Calculated properties

[DD-PBE0 on HSE06 geometries] diamond cubic Si (Fd-3m), interstitial Ru, charge -1, spin 1/2, about D2d symmetry, nucleus: Si with 4 Si at 2.35 to 2.38 Å and 1 Ru at 2.68 Å, 2.68 Å from the atom with the most spin, mean of 2 alike (remark: the isotropic part lacks core polarization): A_iso(²⁹Si) = -1.82 MHz, axial component b of the ²⁹Si hyperfine tensor (A∥ = a + 2b) = -0.29 MHz